Calculated properties

At the LAK on r2SCAN geometries level, an O atom (neighbours Ga at 1.92 Å (which has 4 O), In at 2.19 Å (3 O), In at 2.34 Å (5 O), In at 2.40 Å (6 O); 2.75 Å from the defect) at an O vacancy holding one H (charge 0; as H on metal; the missing O was bonded to 2 In and 2 Zn; nearest metals Zn at 1.9 Å, In at 2.0 Å, In at 2.5 Å, Zn at 2.8 Å and In at 3.5 Å) in amorphous InGaZnO4 (cooled at 270 K/ps) (remark: a learned potential made the glass; this form is never the stable one in HSE06) shows a spin-up minus spin-down s-electron count in the atomic PAW sphere of 0.004 electrons and an α minus β p-electron population in the atom's PAW sphere of 0.054 electrons.